DFT results

formula & space group & system & theory & remark & result \\
\hline
(11-20) CdZn$_{4}$S$_{2}$Se$_{3}$ surface & R3m, no. 160 & t$_{film}$ = 6.0 Å & DFT-LDA & - & valence band maximum below the vacuum level 5.9 eV \\
(11-20) SrMgNiGa surface & R3m, no. 160 & t$_{film}$ = 8.5 Å & DFT (PBEsol) & - & E$_{vac}$ − E$_{F}$ 3.3 eV \\
Pd$_{4}$Ge & Cmmm, no. 65 & neutral interstitial H atom, 30-atom supercell & r2SCAN meta-GGA & - & density of states within about 0.4 eV of the Fermi energy 0.412 states/eV per atom \\
Mg$_{25}$Mn$_{2}$Se$_{27}$ & I-4m2, no. 119 & middle one of the dopant pairs & HISS & doubtful: it includes the strain energy of another functional's geometry & energy change ΔE on forming the pair from isolated defects 0.000 eV \\